{"formula": "bare monoclinic HfO2(-111)", "case": "one impact of a neutral 5 eV F atom, incident along the normal, aimed at a point 0.1 Å from the highest Hf atom, on a line that passes 1.69 Å from O at the top and 0.10 Å from Hf 0.9 Å below the top, slab at 0 K, at the moment of the greatest force on the projectile", "xc": "r²SCAN+rVV10 on r²SCAN geometries", "remark": "not checked against measurements; one trajectory, not a mean", "PE vs. resting slab + distant projectile [eV]": 3.95}
{"formula": "bare Pt(111)", "case": "one impact of a neutral 14.3 eV Xe atom, incident at 45° from the normal, on a line that passes 0.44 Å from Pt at the top and 1.89 Å from Pt at the top, slab at 0 K, at the moment of the greatest force on the projectile", "xc": "DFT-r2SCAN", "remark": "not checked against measurements; one trajectory, not a mean", "PE vs. resting slab + distant projectile [eV]": 6.99}
{"formula": "Si(100)-(2×1) surface with all dimers doubly occupied by Br (one per dimer atom)", "case": "one impact of a neutral 35 eV Ar atom, incident along the normal, aimed at a point 0.1 Å from the highest Si atom, on a line that passes 0.77 Å from Br 2.1 Å above the top and 0.10 Å from Si at the top, slab at 0 K, at the moment of the greatest force on the projectile", "xc": "PBEsol on r²SCAN geometries", "remark": "not checked against measurements; one trajectory, not a mean", "PE vs. resting slab + distant projectile [eV]": 18.27}
{"formula": "adsorbate-free W(100)", "case": "one impact of a neutral 25 eV He atom, incident along the normal, on a line that passes 1.19 Å from W at the top and 1.11 Å from W 1.5 Å below the top, slab at 0 K, at the moment of the greatest force on the projectile", "xc": "r²SCAN+rVV10 on r²SCAN geometries", "remark": "not checked against measurements; one trajectory, not a mean", "PE vs. resting slab + distant projectile [eV]": 20.09}